- Sc2NbVAl4Sb4 (C222): PBEsol mean distance from Nb to its 14 nearest neighbours 3.132 Å